Simulation summary

InGeSe3 (R-3, no. 148) | vdW-DF3-opt2 | ΔHf: -0.39 eV/atom
V72MnGe23N24 (Fmm2, no. 42) | r²SCAN | ΔHf: -0.80 eV/atom
potassium metathiosilicate (K2SiS3) (P-1, no. 2) | HSE | ΔHf: -1.23 eV/atom
Ag2SiTeS2 (Imm2) | r2SCAN+rVV10 | ΔHf: -0.31 eV/atom
LiSc4Se5 (I4/m, no. 87) | r²SCAN | ΔHf: -1.84 eV/atom
Sr2PtCu (P21/m, no. 11) | r²SCAN | ΔHf: -0.54 eV/atom
KBa2O (Cmme), no spin | r2SCAN+rVV10 | ΔHf: -1.39 eV/atom
FeCo2 (I4/mmm) | OFR2 | ΔHf: -0.06 eV/atom
MnRh36Sn23 (R3, no. 146), spin-paired calculation | r²SCAN | ΔHf: -0.29 eV/atom
Ca13Au7 (R-3) | r²SCAN | ΔHf: -0.55 eV/atom
Mg3Ir5B2 (P4/mbm, no. 127) | r²SCAN | ΔHf: -0.48 eV/atom
RhMo7Se16 (P1, no. 1) | r2SCAN+rVV10 | ΔHf: -0.63 eV/atom
CdIn4Sb4Se (Cm) | HSE06+D3 | ΔHf: -0.21 eV/atom
PrAu9Zn3 (C2/m, no. 12) | r²SCAN | ΔHf: -0.36 eV/atom
Pd2Te (Pnma, no. 62) | r²SCAN | ΔHf: -0.31 eV/atom
ordered ZnTe0.25Se0.75 (P-43m, no. 215) | r2SCAN+rVV10 | ΔHf: -0.73 eV/atom
diphosphorus trisulfide (P2S3) (P21/c, no. 14) | r2SCAN+rVV10 | ΔHf: -0.19 eV/atom [experimental value: P2S3 (phase not stated): formation enthalpy = -0.167 eV/atom (relative to white phosphorus)]
Ba2GeSb4S10 (P42/mbc, no. 135) | r2SCAN+rVV10 | ΔHf: -0.92 eV/atom
Ti7Bi (I4/mmm, no. 139) | r2SCAN+rVV10 | ΔHf: -0.07 eV/atom
Sr2HfS4 (Pbam, no. 55) | HSEsol | ΔHf: -2.12 eV/atom
GdWO4Cl (C2/m, no. 12) | r2SCAN+U | ΔHf: -2.75 eV/atom
CuAl2S4 (Fd-3m, no. 227) | r²SCAN | ΔHf: -0.96 eV/atom
Hf4N3 (C2/m, no. 12) | r²SCAN | ΔHf: -1.69 eV/atom
LaZrSbO6 (P312) | r2SCAN+rVV10 | ΔHf: -2.97 eV/atom
Cu2InBS4 (I-4, no. 82) | HSE | ΔHf: -0.53 eV/atom
BaMn3O6 (P21/c, no. 14) | r²SCAN | ΔHf: -2.33 eV/atom
CsAgPSe3 (P21/c) | r2SCAN+rVV10 | ΔHf: -0.63 eV/atom
K2Cu2ZrS4 (C2/m) | r²SCAN | ΔHf: -1.30 eV/atom
NaLa2Ag3Te8 (P4mm) | r2SCAN+rVV10 | ΔHf: -0.85 eV/atom
Mg2InN (P63/mmc, no. 194) | r²SCAN | ΔHf: -0.57 eV/atom
Ba2SiTe4 (P21/m, no. 11) | r²SCAN | ΔHf: -1.29 eV/atom
LiIr (Pmmn, no. 59) | r²SCAN | ΔHf: -0.24 eV/atom